First-principles data

r2SCAN+rVV10 gives calcium lead titanium oxide (CaPbTi2O6) [Pmn21, No. 31] a formation energy of -3.03 eV/atom.

r2SCAN predicts that the Na-Ca compound NaCa4 [P63/mmc, No. 194] has a resistivity at 300 K of a square wire 8 nm wide in r2SCAN of 23.1 μΩ cm.